| Compound | Space group | System | Method | Remark | Result |
|---|---|---|---|---|---|
| hcp Cu (0001) | P63/mmc | thickness t = 10.3 Å | LDA | - | average DOS within approximately ±0.2 eV of the Fermi level 0.296 states/eV per atom |
| Mo2SSe3 | C2/m | sheet, 2 layers | PBE+D3(BJ) | - | calculated lowest direct bandgap 1.383 eV |
| Ag2InN2I | I-4m2 | - | PBEsol | - | average DOS within approximately ±0.2 eV of the Fermi level 0.320 states/eV per atom |
| Hf4SnGeSi2O16 | P-4m2 | neutral Sn-on-Hf antisite (Sn_Hf) (site 3 of 3), pure-element reservoirs, 24-atom supercell | PBEsol | doubtful: it includes the strain energy of another functional's geometry | formation energy E_f 6.3 eV |
| LaY2LuO6 | P3m1 | Sn substitutional on Lu (Sn_Lu), sublattice concentration 1/4 | PBEsol | doubtful | total spin moment ms of the cell 0.125 Bohr magnetons; maximum site-projected spin moment 0.016 Bohr magnetons |
| Ga3FeO6 | R3 | - | PBE+U | doubtful: it includes the strain energy of another functional's geometry | mixing energy relative to Fe2O3 and Ga2O3 in the R-3c structure -127.7 meV/atom |
| In2GaSb3 | Pm | - | MACE-MPA-0 (machine-learned potential) | - | mean atomic volume 34 Å³/atom |
| TiRh (11-20) | P-6m2 | thickness t = 8.6 Å | PBE | - | average DOS within approximately ±0.2 eV of the Fermi level 1.417 states/eV per atom |
| PtNi2 (001) | Immm | thickness t = 15.5 Å | PBE | - | work function φ 4.6 eV |
| ordered Hf0.2Ti0.8N | Immm | - | PBE | doubtful: it includes the strain energy of another functional's geometry | formation enthalpy -1.7 eV per atom |
| Ga2S2Se (100) | Imm2 | thickness t = 5.6 Å | LDA | - | ionization energy 5.9 eV |
| YScInN3 | I4mm | - | PBE | doubtful | ε∞ (isotropic average) 10.66; long-wavelength index of refraction (isotropic average) 3.265 |
| Bi2O2Te | I4/mmm | (100) surface, 3.9 Å film | LDA | - | nearest-neighbor distance averaged over all atoms 2.294 Å; vertical distance between the film's topmost and bottommost nuclei 1.938 Å; closest atom–atom distance 2.088 Å |
| ordered Mg0.25Zn0.75O | Pmm2 | P substitutional on O (P_O) (next to 1 Mg and 3 Zn), sublattice concentration 1/16 | PBE | - | lattice parameter along the a axis 3.330 Å; lattice constant b 6.615 Å; cell parameter along the c axis 4.652 Å; mean dopant-site bond length (CN = 4) 2.321 Å; per-atom volume change ΔV/V0 3.923 % |
| TiVO4 | Cmmm | (100) surface, 9.7 Å film | PBEsol | - | net spin moment 0.2 μ_B/atom |
| B2NAs | C2/m | - | PBE | - | calculated band gap 0.0 eV |